First-principles data

With r2SCAN, we obtain for VPt$_{2}$ (Cmcm) a minimum vanadium–platinum bond distance d$_{min}$ of 2.67 angstrom.